According to DFT (r2SCAN), rhombohedral GeLa₂MgO₆ (R3̄) has a net magnetic moment of 0.00 μB/atom.